When a single Os adatom on monolayer WSe2 is calculated with r2SCAN+rVV10 (remark: the adatom is metastable, as it's lower once it enters or rearranges the surface), the adatom–Se bond length (shortest) at the most stable site is 2.34 angstrom, the perpendicular height over the clean surface's highest atom, in the most favorable site is 1.11 angstrom, the Bader charge in the most favourable adsorption site is 0.07 e and the abs(ms) of the adatom from Hirshfeld partitioning, lowest-energy adsorption site is 1.31 μ_B. When a single Ni adatom on one-layer MoSe₂ is calculated with r2SCAN+rVV10, the nearest Se neighbor distance in the transition-state geometry of the most favorable hop is 2.13 angstrom, the adatom height at the transition state of the easiest hop, relative to the clean surface's outermost atom is 1.06 angstrom, the Bader charge at the transition state of the lowest-barrier hop is 0.27 e and the absolute Hirshfeld spin moment of the adatom at the saddle point of the easiest hop is 0.00 μ_B.